Simulation summary

We ran MACE-MPA-0 (machine-learned potential) on TiCdNa₂O₄ in I4̄ and found that its bulk modulus B_0 is 59 GPa.